First-principles data

dried amorphous SiO2, with strained, exposed Si and 1.4 free OH per nm², C atom (bonded to 3 H and C; one of 3 alike) of intact adsorbed (2,4-dimethylpentadienyl)(ethylcyclopentadienyl)ruthenium, coverage 0.69 per nm² by HSE06 ΔSCF on r2SCAN+rVV10 geometries (remark: not checked against measurements; one small patch, and a learned potential made the glass; the surface is metastable, as it has a lower form) → core-level C 1s binding-energy shift (relative to C bonded to 3 H and C in gaseous Ru(EtCp)(dmpd), 1.51 Å from its heavy neighbour) 1.07 eV